{"compound": "clean Ge(001)-(2×1) surface", "system": "reaction Si2Cl6(g) → Si2Cl5* + Cl* (dissociative adsorption; the two halves go to facing atoms of two dimer rows) at whichever two nearby dimer atoms give the lowest path (bare Ge and bare Ge), in-plane supercell area 2.56 nm²", "method": "r²SCAN+rVV10", "remark": "this method missed its lab check on barriers", "activation energy relative to the initial point of the path [eV]": 0.11, "ETS − E(separated reactants) [eV]": -0.49, "barrier for the reverse reaction [eV]": 1.02, "ΔE‡_overall, largest rise from any state to a subsequent one [eV]": 0.11}
{"compound": "a-SiO₂ with free OH at 1.4 per nm²", "system": "ligand transfer O* + BF3 → O-BF2* + F*, which hands F to a top Si atom (originally bonded to 4 O), 1.45 nm² slab cell", "method": "ωB97M-V//r²SCAN+rVV10", "remark": "not checked against measurements; one patch of a glass that a learned potential made; the site is in a strained three-membered ring; the surface is metastable, as it has a lower form", "activation energy Ea, referenced to the adsorbed state [eV]": 0.32, "ETS − E_separated reactants [eV]": -0.20, "reverse activation barrier, Ea,rev [eV]": 1.71, "max_(i<j) (Ej − Ei) along the reaction path [eV]": 0.32}
{"compound": "β-Si₃N₄(0001) with NH₂ and NH coverages of 6.0 and 6.0 nm⁻²", "system": "etch step (*N)2(*NH)TiF + HF(g) → (*N)2TiF2···*NH2 (HF adding across the Ti-N back bond (to *NH); Ti in place of the reacting Si atom), A_cell = 1.50 nm²", "method": "HSE06-D3(BJ)//r²SCAN+rVV10", "remark": "r2SCAN+rVV10 missed its lab check on barriers", "forward barrier from the adsorbed state [eV]": 0.72, "energy of the transition state with respect to the infinitely separated reactants [eV]": 0.03, "reverse activation barrier [eV]": 0.89}
{"compound": "otherwise hydrogen-covered silicon (110) surface", "system": "reaction SiH2CH3* → SiH* + CH4(g) (elimination from an adsorbed fragment; the group's CH3 leaves with one of its own H atoms) at two bonded surface atoms (Si-SiH2CH3 and Si-H), in-plane supercell area 1.25 nm²", "method": "RPBE//r²SCAN+rVV10", "remark": "not checked against measurements", "forward barrier, highest climb from a minimum to a saddle point [eV]": 2.63}
{"compound": "clean GaAs(110)", "system": "reaction Si2H6(g) → SiH3* + SiH3* (dissociative adsorption; SiH3 goes to the Ga atom and SiH3 to the As atom) at two bonded surface atoms (bare Ga and bare As), 1.35 nm² cell", "method": "RPBE//r²SCAN+rVV10", "remark": "r2SCAN+rVV10 missed its lab check on barriers", "Ea (relative to the adsorbed state) [eV]": 1.38, "ETS − E(separated reactants) [eV]": 1.57, "barrier for the reverse reaction [eV]": 1.63, "ΔE‡_overall, largest rise from any state to a subsequent one [eV]": 1.57}